Computed values

DFT-HSE06 predicts that Rb2Y2PaS6 (space group C2/m, monoclinic) has a calculated bandgap of 1.99 eV.
DFT-HSE06 gives rhombohedral Ca3SiO5 a calculated bandgap of 5.29 eV.
DFT-r2SCAN gives NaTlTcF6 (space group P-31c, trigonal) a calculated bandgap of 2.83 eV.
DFT-HSE06 gives RhPt6Au (space group C2/m, monoclinic) a calculated bandgap of 0.00 eV.
DFT-r2SCAN predicts that Bi14CrO24 (space group P1, triclinic) has a calculated bandgap of 2.40 eV.
DFT-HSE06 predicts that KLiInCl3 (space group P21/m) has a calculated bandgap of 3.86 eV.
DFT-HSE06 predicts that GaHfSe (space group P4/nmm, tetragonal) has a calculated bandgap of 0.00 eV.
DFT-HSE06 predicts that Ba4Se3 (space group R-3m, rhombohedral) has a calculated bandgap of 0.00 eV.
DFT-HSE06 predicts that P4S10 (space group P-1, triclinic) has a calculated bandgap of 3.35 eV.
DFT-HSE06 predicts that Sc2SiSe (space group P4/mmm) has a calculated bandgap of 0.00 eV.
DFT-HSE06 predicts that NH4Cl (space group P63mc) has a calculated bandgap of 6.44 eV.
DFT-HSE06 gives Hf2ZrSe6 (space group C2/m) a calculated bandgap of 0.95 eV.